Task: estimate the r2SCAN+rVV10 result for the etch step *Al + *NH + HF(g) + NH3(g) → *Al-F + *NH-H + NH3(g) (HF splitting its H-F bond over Al and NH, with NH3 as the proton's relay) on AlN(10-10), with one F on each top Al and one H on each top N (0.93 nm² cell) (remark: the product has a lower form).
Answer: interatomic distance between the newly bonded Al and F atoms in the product 1.72 Å and interatomic distance between the newly bonded N and H atoms in the product 1.04 Å